1. low-cristobalite SiO₂ (101) facet terminated by single silanols at 4.9/nm², C atom (in C12H31MoN4; bonded to 3 H and C; C-C 1.54 Å; one of 3 alike) of the adsorbed product of the step O-H* + Mo(NtBu)2(NMe2)2 → O-Mo(NtBu)(NHtBu)(NMe2)2*, coverage 0.61 per nm²: PBEsol ΔSCF on r2SCAN+rVV10 geometries (remark: its lab check passed, but had no case like this; the product may have lower forms) C 1s XPS peak position on a binding-energy scale zeroed at the adsorbate-free surface's vacuum level and calibrated with one measured line 290.74 eV
2. hydroxylated monoclinic HfO2(-111), with 2.3 terminal OH and 2.3 bridging OH per nm², C atom (in C9H24HfN3O3; bonded to 3 H and N; one of 3 alike) of the adsorbed product of the step O-Hf(NEtMe)3* + O3 → O-Hf(NEtMe)2(NMeCHMe-OOOH)* (earlier: Hf(NEtMe)4 binds at O-H and loses NEtMe as HNEtMe), coverage 0.76 per nm²: HSE06 ΔSCF on r2SCAN+rVV10 geometries (remark: its lab check passed, but had no case like this; the product may have lower forms) C 1s XPS peak position on a binding-energy scale zeroed at the adsorbate-free surface's vacuum level and calibrated with one measured line 290.84 eV
3. Si(111), with one H on each top Si atom, C atom (in C5H9O2; bonded to H, O and 2 C) of reacted acetylacetone (enol) (turned into C5H9O2 (with H from the slab, on Si)), coverage 0.87 per nm²: HSE06 ΔSCF on r2SCAN+rVV10 geometries (remark: other products may be lower) C 1s XPS peak position on a binding-energy scale zeroed at the adsorbate-free surface's vacuum level and calibrated with one measured line 291.12 eV
4. bare α-Al₂O₃ (0001) substrate, C atom (bonded to 3 H and Si; C-Si 1.88 Å) of intact adsorbed SiMe2(NMe2)2, coverage 0.73 per nm²: PBEsol ΔSCF on r2SCAN+rVV10 geometries (remark: its lab check passed, but had no case like this; at best metastable, as a reacted form is lower) C 1s XPS peak position on a binding-energy scale zeroed at the adsorbate-free surface's vacuum level and calibrated with one measured line 290.41 eV
5. pristine iridium (111) substrate, C atom (bonded to 3 F and C; C-F 1.34 to 1.35 Å, C-C 1.53 Å) of intact adsorbed hexafluoroacetylacetone (enol), coverage 0.98 per nm²: PBEsol ΔSCF on r2SCAN+rVV10 geometries (remark: its lab check passed, but had no case like this) C 1s binding energy (referenced to the Fermi level, calibrated to one measured line) 290.77 eV
6. gaseous propene, C atom (bonded to 2 H and C), isolated molecule: r2SCAN ΔSCF on r2SCAN+rVV10 geometries C 1s photoelectron peak position on a vacuum-referenced binding-energy scale calibrated with one experimental line 290.20 eV, C 1s BE shift from C with 4 bonded H neighbors in CH₄ vapor -0.64 eV, C 1s CLS in the initial-state approximation, relative to C bonded to 4 H in an isolated CH₄ molecule 0.26 eV, final-state contribution to the C 1s core-level shift relative to C bonded to 4 H in gas-phase CH₄ -0.90 eV
7. pristine ruthenium (0001) substrate, C atom (bonded to 3 H and N; one of 2 alike) of intact adsorbed SiMe3(NMe2), coverage 0.99 per nm²: r2SCAN ΔSCF on r2SCAN+rVV10 geometries (remark: its lab check passed, but had no case like this) C 1s binding energy (referenced to the Fermi level, calibrated to one measured line) 285.54 eV
8. pristine molybdenum (110) substrate, C atom (bonded to 3 H and C; one of 2 alike) of intact adsorbed Ru(EtCp)2, coverage 0.89 per nm²: r2SCAN ΔSCF on r2SCAN+rVV10 geometries (remark: its lab check passed, but had no case like this; partly dissociated, with a bond stretched by over 18%) C 1s binding energy (referenced to the Fermi level, calibrated to one measured line) 284.70 eV
9. clean TiN(100) surface, C atom (bonded to 2 H, C and S) of intact adsorbed EtSH, coverage 0.86 per nm²: r2SCAN ΔSCF on r2SCAN+rVV10 geometries (remark: its lab check passed, but had no case like this; the hole is probably overscreened in this small cell) C 1s binding energy (referenced to the Fermi level, calibrated to one measured line) 286.56 eV
10. clean a-InGaZnO₄ slab, C atom (in C4H10Ga; bonded to 2 H, C and Ga; C-C 1.53 Å, C-Ga 1.96 Å) of reacted GaEt3 (split into C4H10Ga (on O) and C2H5 (on Ga)), coverage 0.86 per nm²: HSE06 ΔSCF on r2SCAN+rVV10 geometries (remark: its lab check passed, but had no case like this; one small patch, and a learned potential made the glass; other products may be lower) C 1s XPS peak position on a binding-energy scale zeroed at the adsorbate-free surface's vacuum level and calibrated with one measured line 289.05 eV